Simulation summary

optB88-vdW run on Cd2ZnSeTe2(100) surface (I-4m2, #119), 8.8 Å film finished: calculated lowest direct bandgap = 1.279 eV